Task: estimate the PET-OMat-S (machine-learned potential) result for the barium hafnium oxide Ba₃Hf₂O₇ [I4/mmm, tetragonal] (under biaxial strain of +1.5% in the (100) plane).
Answer: energy relative to the unstrained cell 5.636 meV/atom and mean in-plane stress, positive in tension 3.593 GPa

Task: estimate the PET-OMAD-S (machine-learned potential) result for BaPt₂Zn₂ intermetallic [I4/mmm, tetragonal] (shear strain of +1.12% between the [100] and [001] directions).
Answer: energy relative to the unstrained cell 0.300 meV/atom and shear stress 0.413 GPa

Task: estimate the r2SCAN result for Ca3GaO [Pm-3m] (-0.8% biaxial strain in the (001) plane) (remark: doubtful: the k-mesh, or the interpolation on it, may be too coarse).
Answer: energy relative to the unstrained cell 0.968 meV/atom and mean in-plane stress, positive in tension -0.827 GPa

Q: What does WC give for delafossite YCuO₂ [R3̄m, rhombohedral] (under biaxial strain of -1% in the (112̄0) plane)?
A: The energy relative to the unstrained cell is 2.566 meV/atom and the mean in-plane stress, positive in tension is -2.722 GPa.